Computed values

near-interface N vacancy complexed with 2 F atoms at Al₂O₃/GaN(0001), 1.5 Å deep in GaN, interface 1, Ga-face (0001) GaN/Al₂O₃ by r²SCAN (remark: one site in one model; the defect moves or rebonds away from this site; includes a wider rearrangement of the stack; a lower state of another sort isn't counted; not checked against measurements) -> binding energy (positive if bound) relative to 2 separate atoms of interstitial F 5.1 Å into the GaN (Fermi level at the VBM of GaN) 7.19 eV